With HSE06, we obtain for monoclinic (P21/c) ZrO2 with Pr on 12.5% of the cation sites and compensating vacancies on 3.12% of the O sites (stress-free, one quasi-random Zr28Pr4O62 cell) a direction-averaged clamped-strain static permittivity of 20.1, an ε_min^S (static, smallest principal value) of 17.4, an intermediate principal clamped static permittivity ε^S of 20.6 and a maximum principal value of the clamped static dielectric tensor (constant strain) of 22.3.
Calculations on the reaction Mg-O-H* + TiCl4 → Mg-O-TiCl3* + HCl (next cycle's ligand exchange; following O-H* + MgCp2 → O-Mg(C5H5)* + CpH and then O-Mg(C5H5)* + H2O → O-Mg(OH)* + CpH; the grafted Mg is bonded to two O and one OH of the surface) on SiO2(101) (α-cristobalite, 4.9 single silanols/nm²) (slab area 1.63 nm² per cell) with r2SCAN+rVV10 (remark: the reference surface relaxed to a lower form; the starting fragment isn't quite the equation's) yield an energy of the slab's highest occupied state with respect to vacuum prior to reaction of -7.02 eV, an E_LUMO of the slab vs. vacuum (before the step) of -1.29 eV and a change in the supercell dipole moment along the outward surface normal from the pre-reaction surface to the TS of -0.75 e Å.
With rev-vdW-DF2//r2SCAN+rVV10, we obtain for the etch step (*Ge)2(*SiF)GeF → the surface without it + GeF2(g) (GeF2 leaving, with its neighbour's F; once the site has reacted with 1 F2) on bare Si0.5Ge0.5(100) with buckled dimers (p(2×2)) (supercell cross-section 1.22 nm²) (remark: not checked against measurements; for the first to leave a perfect terrace; it's only for a move to another site; one random arrangement of the alloy; other bonds change too) a ΔE to the adsorbed products, before desorption of 2.98 eV.
With rev-vdW-DF2, we obtain for the band of the bend of CH bonded to two C and Co (the 5th highest in wavenumber of 6 such; 2 modes per cell) at the reacting site after the step CoCp(CO)2 → Co(C5H5)(CO)* + CO* on bare Ru(0001) (1.0 nm² cell) (remark: not checked against measurements; the product may have lower forms) an IR intensity per cell with the field normal to the surface of 0.3 km/mol.
With r2SCAN, we obtain for titanium incorporated on the aluminum sublattice (TiAl) in NbAl3 (I4/mmm) (energetically preferred site among the inequivalent ones) (remark: not checked against measurements) a heat of solution of titanium (references: bulk Ti and bulk Al) of 0.51 eV.
Calculations on a Zn atom (bonded to 4 O; 3.62 Å from the defect) at an O vacancy holding one H (charge -1; as H on metal; the missing O was bonded to 2 In and 1 Ga; nearest metals In at 1.9 Å, Ga at 1.9 Å, In at 2.4 Å, Zn at 2.6 Å and Zn at 3.3 Å) in In-Ga-Zn oxide (amorphous, 2:1:3 metal atomic ratio) with r2SCAN (remark: not checked against measurements; a learned potential made the glass; it may ionize in a larger cell; metals trap two of the electrons, and in HSE06 such forms are almost never as stable as charge +1; without the cell's charged background, about 0.2 eV higher per unit of positive charge; with the core hole its sign may differ) yield an initial-state zinc 1s core-electron binding energy minus its mean value in the film without defects of 0.05 eV and a Zn 1s binding energy shift without final-state effects, relative to the same atom in the absence of the defect of 0.10 eV.
With r2SCAN + T-matrix, we obtain for a sodium interstitial (Na_{i}) in ZnO (net charge +1 e) (remark: not checked against measurements; the defect's scattering is probably a little low; a charged defect's resonance can depend on the cell's size) a f_res,min from the phonon scattering phase shifts, sharp or broad resonance of 2.5 THz.
Calculations on gaseous POCl (name: chlorooxophosphorus) with G0W0@ωB97X-D3(BJ)//ωB97X-D3(BJ) (remark: not checked against measurements) yield a binding energy of occupied level 6, counted from the highest, with levels of like energy grouped of 26.0 eV and a binding energy of occupied level 7, counted from the highest, with levels of like energy grouped of 31.7 eV.
With LC-ωPBE-D3(BJ)/SMD//B3LYP-D4, we obtain for the aqueous cleavage of the Ge-Ge bond of Ge(GeH3)3-GeH3 (a cluster model of germanium) by NH2O⁻ (3 further explicit waters, etchant at 1 mol/L, direct path with no adduct) (remark: this method missed its lab check) a Gibbs free energy of the reactant complex relative to the separated reactants at 25 °C of 24.9 kJ mol⁻¹, a Gibbs free energy of the intermediate (bond cleaved, new group on the central atom) relative to the separated reactants at 25 °C of 103.9 kJ mol⁻¹, a relative free energy of the second transition structure (H transfer) at 25 °C, with the sum of the isolated reactants set to zero of 142.2 kJ mol⁻¹ and a Gibbs free energy of the product complex relative to the separated reactants at 25 °C of 63.6 kJ mol⁻¹.
Calculations on Cl trapped at a vacancy of Ni in Ni2Si (Pnma) (the lowest of the inequivalent Ni sites, Cl next to 8 Ni, one Si atom moved from its own site to a site of Ni) with r2SCAN (remark: not checked against measurements; the small cell strains the interstitial, raising its energy; includes the vacancy's move to another kind of site) yield a vacancy trapping energy of interstitial chlorine neglecting zero-point energy (positive when trapping is favorable) of 2.30 eV and a binding energy Eb between the vacancy and the Cl interstitial (zero-point vibrations included, positive if binding is favourable) of 2.31 eV.
Calculations on a freestanding HfO2 membrane with (111) faces and 5 cation layers, derived from the cubic Fm-3m polymorph (with 2 adsorbed H2O per face in a 44 Å² surface unit cell) with r2SCAN on r2SCAN+rVV10 geometries (remark: not checked against measurements; the film left that phase as it relaxed, and what it became depends on the search) yield a slab energy in excess of the bulk crystal and free H2O at 0 K, divided by the total area of both surfaces of -0.101 J/m2.
Calculations on zinc blende AlN with Zn on 4.17% of the cation sites and Ge on 4.17% of the cation sites (stress-free, one quasi-random Al44Zn2Ge2N48 cell) with r2SCAN+rVV10 (remark: the same calculation in HSE06 missed its lab check) yield a calculated VBM–CBM gap (counting any defect levels) of 2.60 eV.
Calculations on an As dangling bond backed by one each of Al, Ga and In, with an Br atom added, near the interface of Al2O3 on As-terminated In0.5Ga0.5As(001) (site in In0.5Ga0.5As, distance to interface 2 = 0.8 Å, lower (001) face with As termination, next to Al2O3) with HISS (remark: one site in one model; shallow levels aren't counted; a lower structure may be missing; the passivant doesn't stay bonded at the defect; the defect moves or rebonds away from this site) yield a charge state stable throughout the band gap of In0.5Ga0.5As of -1 e.
With RPBE ΔSCF on r2SCAN+rVV10 geometries, we obtain for a surface Ir atom (bonded to 9 Ir, and to Ti of the adsorbate; 0.1 Å above the adsorbate-free surface's top heavy atom; one of 2 alike) beside the adsorbed product of the step Ti(NMe2)3* → Ti(NMe2)2* + NMe2* (earlier: Ti(NMe2)4 dissociates at its bond to NMe2) on pristine Ir(111) (at a coverage of 0.98/nm²) (remark: its lab check passed, but had no case like this; the product may have lower forms) an Ir 4f7/2 core-level binding energy relative to EF (calibrated against one experimental peak) of 60.34 eV and a binding energy offset of the iridium 4f7/2 photoemission peak from the substrate's own peak of -0.47 eV.
Calculations on the aqueous cleavage of the B-O bond of BF2-OSi(OH)3 (a cluster model of borosilicate glass) by H3PO4 with H3O⁺ (3 further explicit waters, etchant at 1 mol/L, its parts already together, associative path) with ωB97M-V/C-PCM//B3LYP-D4 (remark: this method missed its lab check; the change with temperature is unreliable) yield a log₁₀(k_TST/s⁻¹) per bond (80 °C, [preassociated etchant] = 1 M) of 4.1 and a log₁₀(k_TST/s⁻¹) per bond (160 °C, [preassociated etchant] = 1 M) of 3.7.
With r2SCAN+rVV10, we obtain for the reaction SiH3CH3(g) → SiH3* + CH3* (dissociative adsorption; SiH3 goes to the Sn atom and CH3 to the Ge atom) at neighbouring atoms of two dimers in one row (bare Ge and bare Sn) on otherwise H-covered Ge(001)-2×1 (2.56 nm² cell) an interatomic distance of the newly created Si-Sn bond in the reaction product of 2.58 Å and an interatomic distance of the newly created C-Ge bond in the reaction product of 1.97 Å.
Calculations on the gas-phase reaction TaCl3I2 + HI → TaCl2I3 + HCl with transition-state theory with Eckart tunneling on ωB97M-V//ωB97X-D3(BJ) (remark: this method missed its lab check on rates) yield a log10 of the bimolecular rate constant in cm³/(molecule·s) at 100 °C (high-pressure limit) of -19.3, a log10 of the bimolecular rate constant in cm³/(molecule·s) at 200 °C (high-pressure limit) of -18.2, a log10 of the bimolecular rate constant in cm³/(molecule·s) at 300 °C (high-pressure limit) of -17.4 and a log10 of the bimolecular rate constant in cm³/(molecule·s) at 400 °C (high-pressure limit) of -16.8.
Calculations on chromium incorporated on the silicon sublattice (CrSi) in sinoite (Si2N2O) (N↑ − N↓ equivalent to 3 μB at q = -3 and 4 μB at q = -4) with DD-r2SCAN (remark: one charge is never the lowest (negative U); the same atoms are lower as another defect; the spin is unsure; an unsure charge correction) yield a transition level ε(3-/4-) measured from the VBM of 6.95 eV and a transition level ε(3-/4-) measured down from the CBM of 1.10 eV.
With r2SCAN+rVV10, we obtain for a surface Rh atom (bonded to H and 9 Rh, and to Si of the adsorbate; 0.1 Å above the adsorbate-free surface's top heavy atom; one of 2 alike) beside intact adsorbed SiH2 on pristine Rh(111) (at a coverage of 1.01/nm²) (remark: partly dissociated, with a bond stretched by over 18%; at best metastable, as a reacted form is lower) a r(Rh-H) of 1.63 Å, a d_min(Rh–Rh) of 2.65 Å, a max. Rh-Rh bond distance of 2.77 Å and a Rh(surface)-Si(adsorbate) bond distance of 2.37 Å.
With r2SCAN with semicore states, we obtain for an O atom (bonded to 3 In and 1 Zn at 2.02 to 2.35 Å) in amorphous In-Ga-Zn oxide (In:Ga:Zn = 3:1:1) (defect-free, quenched sample 6) (remark: such values missed their lab check; a learned potential made the glass) a C_Q (e²qQ/h) of ¹⁷O of 1.78 MHz.
Calculations on an ordered monolayer of the phosphonic acid C4H11O3P (R-PO(OH)2 → RPO3H* + ½ H2, R = butyl) on pristine Pt(111) with BEEF-vdW on rev-vdW-DF2 geometries (remark: this kind of calculation missed its lab check; at one density or more, includes a rearrangement of the surface) yield a grafting density giving the lowest per-molecule energy (of 3.75, 4.28 and 5) of 3.75 molecules/nm².
With ωB97X-D3(BJ), we obtain for the reactant complex of the gas-phase ligand exchange Sc(C2H5)2Cl + Zn(C2H5)2 → Sc(C2H5)3 + Zn(C2H5)Cl (singlet) an entropy with respect to the infinitely separated reactants (298 K, 1 bar) of -207.1 J/(mol K), a r(Sc–Zn) for the extra bond linking the two reactants of 2.60 Å, a Mayer bond order (MBO) of the additional Sc–Zn bond linking the reactants of 0.15, a r(Sc–C) for the extra bond linking the two reactants of 2.68 Å, a Mayer bond order (MBO) of the additional Sc–C bond linking the reactants of 0.17 and a r(C–Zn) for the extra bond linking the two reactants of 2.25 Å.
With r2SCAN+rVV10, we obtain for polar o-ZrO2 with 3.12% of the cations replaced by Zn and 1.56% of the O sites left vacant as compensation (ε = +2% (biaxial), (001) film, Zr31ZnO63 SQS supercell, uniform P reversal along the tetragonal-mediated path) (remark: the tetragonal structure is no minimum here, so the path may pass by others) an average volume per cation in the transition-state structure of 34.91 Å^3 and a calculated VBM–CBM gap (at the transition state) of 4.31 eV.
With CCSD(T)//ωB97X-D3(BJ), we obtain for the gas-phase reaction SiH2I2 + (CH3)2NNH2 → SiHI2NHN(CH3)2 + H2 a ΔHr(T = 298 K) of -64.3 kJ mol⁻¹.